crystal; system; functional; remark; log10 of the site-normalised net rate (s⁻¹) at 150 °C, parallel reactions not considered; log10 of the site-normalised net rate (s⁻¹) at 250 °C, parallel reactions not considered; log10 of the site-normalised net rate (s⁻¹) at 350 °C, parallel reactions not considered; log10 of the site-normalised net rate (s⁻¹) at 450 °C, parallel reactions not considered
clean amorphous HfO2; reaction Ru(EtCp)2 → Ru(EtCp)* + EtCp* (Ru(EtCp)2 = bis(ethylcyclopentadienyl)ruthenium), 1.19 nm² cell, gas at 10 Pa; transition-state theory on HSE06-D3(BJ)//r²SCAN+rVV10; "r2SCAN+rVV10 missed its lab check on sticking probabilities; a lower path may exist; crowded by its periodic images; one patch of a glass that a learned potential made; the product can fall back, so it assumes a further step that takes 1 s"; -16.4; -10.8; -7.7; -7.0